Calculated properties

With HSE06 on r2SCAN geometries, we obtain for an O atom (bonded to 1 In and 2 Ga; 3.60 Å from the defect) at an O vacancy holding two H (charge 0; as two H on metals; the missing O was bonded to 1 In, 1 Ga and 1 Zn; nearest metals Zn at 2.1 Å, In at 2.1 Å, Zn at 2.7 Å, Ga at 3.0 Å and Ga at 3.1 Å) in amorphous InGaZnO4 (cooled at 3 K/ps) (remark: such values missed their lab check; a learned potential made the glass) a C_Q(¹⁷O) of 5.79 MHz.